Simulation summary

At the B2GP-PLYP-D3(BJ)//ωB97X-D3(BJ) level, the gas-phase dissociative electron attachment e⁻ + LaCl2(OMe) → LaCl(OMe) + Cl⁻ (remark: not checked against measurements) shows a thermochemical threshold energy at 0 K of 1.75 eV.
According to B2GP-PLYP-D3(BJ)//ωB97X-D3(BJ), the gas-phase ion-pair formation e⁻ + InMe3(NMe3) → InMe3⁻ + NMe3⁺ + e⁻ (remark: not checked against measurements) has a thermochemical threshold energy at 0 K of 8.39 eV.
At the B2GP-PLYP-D3(BJ)//ωB97X-D3(BJ) level, the reaction C₂H₂(g) + e⁻ → C₂H⁻(g) + H(g) (parent molecule: acetylene) (remark: not checked against measurements) shows a thermochemical threshold energy at 0 K of 2.71 eV.
At the B2GP-PLYP-D3(BJ)//ωB97X-D3(BJ) level, the gas-phase dissociative ionization e⁻ + Mo(CO)4(SMe2) → Mo(CO)3(SMe2)⁺ + CO + 2 e⁻ (remark: not checked against measurements) shows a thermochemical threshold energy at 0 K of 9.10 eV.
According to CCSD(T)//ωB97X-D3(BJ), the gas-phase dissociative electron attachment e⁻ + MoH2Cl2 → MoHCl2 + H⁻ (remark: not checked against measurements) has a thermochemical threshold energy at 0 K of 1.77 eV.
At the PBE0-D3(BJ)//ωB97X-D3(BJ) level, the gas-phase dissociative electron attachment e⁻ + APTES → CH3CH2OSi(CH2CH2CH2)(OCH2CH3)2 + NH2⁻ (parent molecule: (3-aminopropyl)triethoxysilane) (remark: not checked against measurements) shows a thermochemical threshold energy at 0 K of 3.00 eV.
According to PBE0-D3(BJ)//ωB97X-D3(BJ), the gas-phase dissociative ionization e⁻ + MoO2(NEtMe) → MoO2⁺ + NEtMe + 2 e⁻ (remark: not checked against measurements) has a thermochemical threshold energy at 0 K of 12.48 eV.
According to ωB97M-V//ωB97X-D3(BJ), the gas-phase electron-impact dissociative ionization e + SrF₂ → SrF⁺ + F + 2e (remark: not checked against measurements) has a thermochemical threshold energy at 0 K of 11.24 eV.
At the r2SCAN-D4//ωB97X-D3(BJ) level, the gas-phase dissociative electron attachment e⁻ + AsCl2(OtBu) → AsCl(OtBu)⁻ + Cl (remark: not checked against measurements) shows a thermochemical threshold energy at 0 K of 2.06 eV.
According to r2SCAN-D4//ωB97X-D3(BJ), dissociative ionization of gaseous Ti(SH) to Ti + SH⁺ + 2 e⁻ by electron impact (remark: not checked against measurements; a ground state's spin is unsure) has a thermochemical threshold energy at 0 K of 14.28 eV.
According to r2SCAN-D4//ωB97X-D3(BJ), gas-phase negative ion formation via e⁻ + AlCl₂(NH₂) → AlCl(NH₂) + Cl⁻ (remark: not checked against measurements) has a thermochemical threshold energy at 0 K of 1.43 eV.
At the B2GP-PLYP-D3(BJ)//ωB97X-D3(BJ) level, the gas-phase dissociative electron attachment e⁻ + Fe(OH)(Me-amd) → Fe(OH)⁻ + Me-amd (Me-amd: N,N'-dimethylacetamidinato) (remark: not checked against measurements) shows a thermochemical threshold energy at 0 K of 3.11 eV.